DFT results

free-standing GeO$_{2}$(100) (α-PbO$_{2}$-type parent phase, Pbcn, No. 60, thickness of 5 cation layers), orientation given in the axes of a 4.3 × 5.3 × 4.8 Å cell, both faces clean / r2SCAN on r2SCAN+rVV10 geometries (remark: not checked against measurements) / surface energy σ (mean of both faces) 1.81 J/m² / E − E$_{bulk}$(rutile, P42/mnm) 684.4 meV per cation / parent-crystal energy referenced to the bulk P42/mnm rutile phase 108.8 meV per cation / absolute vacuum-level difference between the two surfaces 0.01 eV
free-standing (110) film of 7 cation layers cut from zinc blende (F-43m) AlN, orientation given in the axes of a 4.4 × 4.4 × 4.4 Å cell, both faces clean / HSE06 on r2SCAN+rVV10 geometries (remark: not checked against measurements) / surface energy σ (mean of both faces) 2.46 J/m² / E − E$_{bulk}$(wurtzite, P63mc) 640.6 meV per cation / energy of the crystal that it was cut from relative to the bulk wurtzite (P63mc) phase 51.5 meV per cation / absolute vacuum-level difference between the two surfaces 0.00 eV
PtSi(011) (Pnma, #62), outer planes as cut: Si2/Pt2/Pt2/Si2 at depths of 0.0/0.9/1.2/2.1 Å, axes: 5.7 × 3.6 × 6.0 Å / r2SCAN+rVV10//rev-vdW-DF2 (remark: not checked against measurements) / surface energy σ 1.51 J/m²
5-cation-layer rutile (P42/mnm) TiO$_{2}$(101) slab in vacuum, unpassivated / r2SCAN+rVV10 (remark: not checked against measurements) / surface energy σ (mean of both faces) 1.51 J/m² / absolute vacuum-level difference between the two surfaces 0.01 eV
M-phase (P21/c) HfO$_{2}$ (100) film with 6 layers of metal ions and vacuum on both sides, uncovered surfaces, 1×2 periodic cell / LDA on r2SCAN+rVV10 geometries (remark: not checked against measurements) / surface energy σ (mean of both faces) 2.03 J/m² / relative energy ΔE referenced to monoclinic P21/c bulk 575.7 meV per cation / absolute vacuum-level difference between the two surfaces 0.00 eV
substrate-free Hf$_{0.5}$Zr$_{0.5}$O$_{2}$ film with a thickness of 8 cation layers, cut parallel to the (110) plane of the polar Pca21 crystal, polar axis: c, ordering: alternate Hf and Zr planes, adsorbate loading per face: 2 H$_{2}$O per 37 Å² / r2SCAN on r2SCAN+rVV10 geometries (remark: the same calculation in r2SCAN+rVV10 missed its lab check) / surface energy σ (mean of both faces, relative to the crystal and free H2O at 0 K) 0.08 J/m² / integral adsorption energy per H$_{2}$O, starting from the uncovered film (negative for exothermic uptake) -1.885 eV
substrate-free ZrO$_{2}$ film with a thickness of 12 cation layers, cut parallel to the (011) plane of the polar Pca21 crystal, polar axis: c, supercell: 1×2, negative-to-positive face transfer: 1 O²⁻ per 76 Å² / r2SCAN on r2SCAN+rVV10 geometries (remark: not checked against measurements) / surface energy σ (mean of both faces) 1.56 J/m² / relative energy ΔE referenced to monoclinic P21/c bulk 356.7 meV per cation / bulk energy of the parent phase with respect to monoclinic P21/c bulk 50.0 meV per cation / vacuum level difference between the polar faces (positive minus negative) -0.09 eV
freestanding corundum-type Al$_{2}$O$_{3}$ (α phase, R-3c) nanosheet with (0001) faces and a thickness of 8 cation layers, top and bottom surfaces each with 2 HF added per 20 Å², Miller indices of the 4.8 × 4.8 × 13.0 Å cell / LDA on r2SCAN+rVV10 geometries (remark: not checked against measurements) / surface energy σ (mean of both faces, relative to the crystal and free HF at 0 K) -1.03 J/m² / energy relative to bulk corundum (α phase, R-3c) and isolated HF at 0 K -157.8 meV per cation / integral adsorption energy per HF, starting from the uncovered film (negative for exothermic uptake) -1.866 eV